TiN(100) (clean surface), surface Ti atom (bonded to 5 N, and to F of the adsorbate; 0.1 Å above the adsorbate-free surface's top heavy atom; one of 2 alike) beside reacted XeF2 (split into Xe (on Ti) and 2 × F (on Ti)), adsorption density 0.86 nm⁻² / RPBE ΔSCF on r2SCAN+rVV10 geometries (remark: its lab check passed, but had no case like this; other products may be lower) / Ti 2p3/2 BE shift from the substrate signal: 0.82 eV
bare, unpassivated (001) surface of the C54 polymorph of TiSi2, surface Ti atom (bonded to 8 Si, and to Cl of the adsorbate; 0.1 Å above the adsorbate-free surface's top heavy atom) beside reacted MoO2Cl2 (split into ClMoO2 (on Si and Ti) and Cl (on Ti)), adsorption density 0.64 nm⁻² / RPBE ΔSCF on r2SCAN+rVV10 geometries (remark: its lab check passed, but had no case like this; the thin slab distorts; the surface is metastable, as it has a lower form; other products may be lower) / Ti 2p3/2 BE shift from the substrate signal: 0.87 eV